{"compound": "Sc4GaN5", "space_group": "I4/mmm", "method": "PET-MAD-S 1.6+D3(BJ) (machine-learned potential)", "enthalpy of formation [eV/atom]": -1.9}
{"compound": "ordered Ta0.5Nb0.5Bi", "space_group": "Imm2", "method": "PET-MAD-S 1.6+D3(BJ) (machine-learned potential)", "lowest q = 0 optical phonon frequency ν_opt (minus sign if imaginary) [1/cm]": 92.92}
{"compound": "ordered In0.75Ga0.25N", "space_group": "P-43m", "system": "+3.6% biaxial strain in the (110) plane, other dimensions held", "method": "GFN1-xTB (tight binding)", "energy difference ΔE with respect to the unstrained lattice [meV per atom]": 22.70, "average in-plane stress (σxx + σyy)/2 (tensile > 0) [GPa]": 5.817}
{"compound": "TiAlSc2O6", "space_group": "R32", "method": "MACE-MPA-0 (machine-learned potential)", "lowest q = 0 optical phonon frequency ν_opt (minus sign if imaginary) [1/cm]": -212.9}